Computed values

orthorhombic Pd$_7$Se$_4$(010) deposited on hexagonal Ru(0001)
functional: r²SCAN+rVV10
W$_{sep}$: 3.00 J m-2
shortest distance across the interface: 2.41 Å
junction contact potential: 0.0543 eV

monoclinic SrGeO$_3$(10-1) deposited on hexagonal CdSe(10-10)
functional: r²SCAN+rVV10
W$_{sep}$: 0.504 J m-2
shortest distance across the interface: 2.19 Å
dipole-induced potential shift at the interface: -0.292 eV

hexagonal InGaO$_3$(0001) deposited on cubic Rb$_2$Te(111)
functional: r²SCAN+rVV10
W$_{sep}$: 0.605 J m-2
shortest distance across the interface: 2.58 Å
dipole-induced potential shift at the interface: 0.922 eV

Fm-3m Al(110) on R-3m SrCN2(01-12)
functional: r²SCAN+rVV10
remark: this method failed a lab check: work of separation
W$_{sep}$: 0.900 J m-2

orthorhombic RbO(011) deposited on hexagonal ZnO(11-20)
functional: r²SCAN+rVV10
W$_{sep}$: 0.594 J m-2
shortest distance across the interface: 2.00 Å
dipole-induced potential shift at the interface: -2.64 eV

Ruddlesden-Popper Ca$_3$Ti$_2$O$_7$(100) deposited on pyroxene-type BiGaO$_3$(001)
functional: r²SCAN+rVV10
W$_{sep}$: 1.27 J m-2
shortest distance across the interface: 1.94 Å
dipole-induced potential shift at the interface: -3.22 eV

hexagonal Pd$_2$Si(0001) deposited on fcc Ni(111)
functional: r²SCAN+rVV10
W$_{sep}$: 3.54 J m-2
shortest distance across the interface: 2.43 Å
junction contact potential: -0.447 eV

HfO$_2$(010) [Pbca] deposited on orthorhombic ScAlN$_2$(010) [wurtzite (10-10)], lattice match 2
functional: r²SCAN+rVV10
W$_{sep}$: 2.01 J m-2
shortest distance across the interface: 1.96 Å
dipole-induced potential shift at the interface: 2.54 eV

cubic Ba$_2$MgWO$_6$(111) deposited on orthorhombic Ta$_3$N$_5$(110)
functional: r²SCAN+rVV10
W$_{sep}$: 1.48 J m-2
shortest distance across the interface: 2.04 Å
dipole-induced potential shift at the interface: -2.94 eV

cubic AlP(111)B deposited on rhombohedral YOF(0001), lattice match 2
functional: r²SCAN+rVV10
W$_{sep}$: 0.852 J m-2
shortest distance across the interface: 1.74 Å
dipole-induced potential shift at the interface: 0.394 eV

cubic Ge(111) deposited on orthorhombic CaH$_2$(001)
functional: r²SCAN+rVV10
W$_{sep}$: 1.17 J m-2
shortest distance across the interface: 1.62 Å
dipole-induced potential shift at the interface: 1.05 eV

I4/mmm MoSi2(101) on Pnma IrGe(001)
functional: r²SCAN+rVV10
W$_{sep}$: 3.25 J m-2
shortest distance across the interface: 2.32 Å
junction contact potential: 0.309 eV

rhombohedral Sr$_2$NBr(0001) deposited on rhombohedral Al$_2$O$_3$(0001)
functional: r²SCAN+rVV10
W$_{sep}$: 0.344 J m-2
shortest distance across the interface: 2.61 Å
dipole-induced potential shift at the interface: -1.11 eV

cubic ZrOS(110) deposited on tetragonal CuAlSe$_2$(110)
functional: r²SCAN+rVV10
W$_{sep}$: 1.24 J m-2
shortest distance across the interface: 1.89 Å
dipole-induced potential shift at the interface: -0.345 eV

CsCl-type SmRh(110) deposited on ZrSi2-type HfGe$_2$(010)
functional: r²SCAN+rVV10
W$_{sep}$: 2.71 J m-2
shortest distance across the interface: 2.50 Å
junction contact potential: -1.74 eV

Fm-3m HoAs(100) on I-42d ZnGeAs2(100)
functional: r²SCAN+rVV10
remark: this method failed a lab check: work of separation
W$_{sep}$: 1.13 J m-2